Within BEEF-vdW on rev-vdW-DF2 geometries, an ordered monolayer of the carboxylic acid C12H24O2 (R-COOH → RCOO* + ½ H2, R = undecyl) on (111) face of bare aluminum (4.84 molecules per nm², 1 per cell) (remark: not checked against measurements) is found to have a substrate workfunction (WF) before SAM deposition of 4.32 eV.

An ordered monolayer of the alkyne C8H6 (R-C≡CH → RCC* + ½ H2, R = phenyl) on (111) face of bare nickel (4.81 molecules per nm², 2 per cell) was studied in optB88-vdW on rev-vdW-DF2 geometries (remark: not checked against measurements; noisy by about 0.05 eV), where its substrate workfunction (WF) before SAM deposition equals 5.38 eV.

Within optB88-vdW on rev-vdW-DF2 geometries, an ordered monolayer of the alcohol C8H18O (R-OH → RO* + H*, R = octyl, H* on a surface anion) on clean (110) facet of RuO2 (3.4 molecules per nm², 2 per cell) (remark: not checked against measurements; r2SCAN+rVV10's magnetism here may be an artefact; noisy by about 0.05 eV) is found to have a substrate workfunction (WF) before SAM deposition of 5.76 eV.

An ordered monolayer of the thiol C8H18S (R-SH → RS* + ½ H2, R = octyl) on (0001) face of bare rhenium (5.08 molecules per nm², 1 per cell) was studied in optB88-vdW on rev-vdW-DF2 geometries (remark: not checked against measurements; noisy by about 0.05 eV), where its substrate workfunction (WF) before SAM deposition equals 5.25 eV.

An ordered monolayer of the thiol C11H22S (R-SH → RS* + ½ H2, R = undec-10-enyl) on (110) face of bare tantalum (5.21 molecules per nm², 2 per cell) was studied in optB88-vdW on rev-vdW-DF2 geometries (remark: not checked against measurements; noisy by about 0.05 eV), where its substrate workfunction (WF) before SAM deposition equals 4.99 eV.

Within r2SCAN+rVV10 on rev-vdW-DF2 geometries, an ordered monolayer of the phosphonic acid C12H27O3P (R-PO(OH)2 → RPO3H* + ½ H2, R = dodecyl) on bare tetragonal W2N(001), of the β-Mo2N type (3.64 molecules per nm², 2 per cell) (remark: not checked against measurements) is found to have a substrate workfunction (WF) before SAM deposition of 3.92 eV.

Within optB88-vdW on rev-vdW-DF2 geometries, an ordered monolayer of the amine C18H39N (R-NH2 → RNH2*, R = octadecyl) on bare CoSi2(111), ending in a Si-Co-Si trilayer (5.47 molecules per nm², 2 per cell) (remark: not checked against measurements; noisy by about 0.05 eV) is found to have a substrate workfunction (WF) before SAM deposition of 5.31 eV.

Within r2SCAN+rVV10 on rev-vdW-DF2 geometries, an ordered monolayer of the thiol C4H10S (R-SH → RS* + ½ H2, R = butyl) on (110) face of bare copper (4.46 molecules per nm², 2 per cell) (remark: not checked against measurements) is found to have a substrate workfunction (WF) before SAM deposition of 4.55 eV.

An ordered monolayer of the amine C8H19N (R-NH2 → RNH2*, R = octyl) on bare (0001) surface of θ-TaN ending in an Ta layer (5.38 molecules per nm², 2 per cell) was studied in r2SCAN+rVV10 on rev-vdW-DF2 geometries (remark: not checked against measurements), where its substrate workfunction (WF) before SAM deposition equals 5.24 eV.

Within optB88-vdW on rev-vdW-DF2 geometries, an ordered monolayer of C6H6O (R-OH → RO* + ½ H2, R = phenyl) on (111) face of bare platinum (3.75 molecules per nm², 1 per cell) (remark: not checked against measurements; noisy by about 0.05 eV) is found to have a substrate workfunction (WF) before SAM deposition of 6.00 eV.

An ordered monolayer of the amine C6H7N (R-NH2 → RNH2*, R = phenyl) on (111) face of bare iridium (4.49 molecules per nm², 2 per cell) was studied in optB88-vdW on rev-vdW-DF2 geometries (remark: not checked against measurements; noisy by about 0.05 eV), where its substrate workfunction (WF) before SAM deposition equals 5.77 eV.